First-principles data

[r²SCAN] CaY5As4 (P-3m1, No. 164): net magnetic moment = 0.0 μB per atom
[r²SCAN] Be2SiC2 (P42/nmc, No. 137): density = 2.84 g/cm³, energy above competing phases = 187 meV/atom, cohesive energy = 5.61 eV/atom
[r2SCAN+rVV10 with independent particles and G0W0's gap, at long wavelengths] CsK4LiSb2 (P63/mmc, No. 194), gap: G0W0, wavelength: 589, thickness: 50: long-wave refractive index by independent particles = 2.33, long-wave birefringence by independent particles = 0.117
[DD-r2SCANH with spin-orbit coupling] Sr4N2HCl (R-3m, No. 166): excess of the least direct gap over the band gap by DD-r2SCANH = 0.00 eV
[r²SCAN] Li8Ca3MgF16 (Pmm2, No. 25): formation energy = -3.6 eV per atom
[r2SCAN+rVV10] B2TeO6 (P-3, No. 147): volume = 10 Å³ per atom
[r²SCAN] Li6BeO4 (P-43m, No. 215): net magnetic moment = 0.0 μB per atom
[GGA-PBEsol] BaCu2As2 (P-3m1, No. 164): net magnetic moment = 0.0 μB per atom
[anisotropic Eliashberg theory in r2SCAN] AgCdAl8 (P4mm, No. 99): superconducting temperature by anisotropic Eliashberg theory in r2SCAN = 0.6 K
[PBEsol, of the electrons alone, at long wavelengths] KNaB2O4 (R32): refractive index = 1.569, birefringence = 0.122
[r²SCAN] LaRh2Si2 (I4/mmm, No. 139): resistivity at 300 K of a square wire 8 nm wide in r2SCAN = 23.8 μΩ cm
[r²SCAN] YTcB2 (Pnma, No. 62): density = 6.85 g/cm³, energy above competing phases = -31 meV/atom, cohesive energy = 6.30 eV/atom, states at Fermi level = 0.11 per eV per atom